Crystal; Symmetry; Case; Theory; Remark; Result; expt.
ordered In0.5Al0.5Sn; P4/mmm, No. 123; -; PET-OMAD-S (machine-learned potential); doubtful: it relaxed to a cell whose proportions differ from the given one's by over 8%; formation energy 0.06 eV/atom; -
PbP2Te4; R-3m, No. 166; -; rVV10; -; "C44 35.99 GPa; VRH Poisson's ratio 0.241"; -
Cd6Se3STe2; C2, No. 5; -; SevenNet-l3i5+D3(BJ) (machine-learned potential); -; "speed of sound (shear waves, polycrystal) 1.463 km/s; θ_D^el 158.4 K"; -
Al6NP2As3; P3m1, No. 156; -; GFN1-xTB (tight binding); -; volume 20.0 Å3/atom; -
B1 calcium polonide; -; -; MN15-L; -; computed band-gap energy 1.58 eV; -
TiNiCuAl; P6_3mc, No. 186; -; PBEsol; -; volume 13.3 Å3/atom; -
KAsS2; P-3m1, No. 164; -; LDA; without LO-TO splitting; highest phonon wavenumber at q = 0 (without LO–TO splitting) 286 cm⁻¹; -
Na3Tl2InO6; C2/m, No. 12; -; MACE-MPA-0 (machine-learned potential); -; formation energy -1.40 eV/atom; -
Cs4H4TeSSe2; Cm; -; PET-OMat-S+D3(BJ) (machine-learned potential); -; formation energy -0.73 eV/atom; -
ZrSe2; P63/mmc; -; sX-LDA; doubtful: the gap is so narrow that the bands may be crossed or inverted; computed band-gap energy 0.13 eV; ZrSe2 (phase not stated): band gap 1.2 eV (single crystal, 298 K, indirect, E perpendicular to c, optical transmission)
Al3P2As; P3m1; at 3 GPa; GFN1-xTB (tight binding); -; volume 20.6 Å3/atom; -
ZnIn3AsTe4; P1, No. 1; -; r²SCAN; without LO-TO splitting; highest phonon wavenumber at q = 0 (without LO–TO splitting) 218 cm⁻¹; -
KScSeTe; R3m, No. 160; -; HSE06; -; computed direct band gap 2.398 eV; -
YVB4; P6/mmm, No. 191; -; PBEsol; -; computed band-gap energy 0.00 eV; -
As2O2Se; I4/mmm, No. 139; -; PBEsol; -; density of states within about 0.2 eV of the Fermi energy 0.061 states/eV per atom; -
Pt2PdSi; Fmmm, No. 69; -; PBEsol; -; "density of states within about 0.4 eV of the Fermi energy 0.357 states/eV per atom; largest normal-mode wavenumber at the simulation cell's Brillouin-zone center 372.5 cm⁻¹"; -
Ti2N2O; Cmc2_1, No. 36; -; PET-OMAD-S (machine-learned potential); -; B_0 101 GPa; -
TaMoGa; I4mm, No. 107; -; PET-OMat-S (machine-learned potential); -; formation energy -0.16 eV/atom; -
CsNaHgO2; I4mm; -; AM05; -; formation energy -0.98 eV/atom; -
ordered Cd0.75Zn0.25Te0.75S0.25; Pmm2, No. 25; under uniaxial strain of +2% in the [001] direction; r²SCAN; -; frequency of the lowest Γ-point optical mode (negative values denote imaginary frequencies) 31.06 cm⁻¹; -
ordered CaMnSn0.75Ge0.25; I4mm, No. 107; -; MACE-MPA-0 (machine-learned potential); not the ground state; frequency of the lowest Γ-point optical mode (negative values denote imaginary frequencies) 57.25 cm⁻¹; -
PbSnTe2; R3m; +1.2% uniaxial strain along [1-100]; HSE06; -; frequency of the lowest Γ-point optical mode (negative values denote imaginary frequencies) 40.69 cm⁻¹; -
gamma-germanium(IV) nitride; Fd-3m, No. 227; under 5 GPa pressure; PBEsol; -; volume 9.8 Å3/atom; -
Sr2TiRuO6; I4/m; at 5 GPa; PBEsol; -; frequency of the lowest Γ-point optical mode (negative values denote imaginary frequencies) 32.88 cm⁻¹; -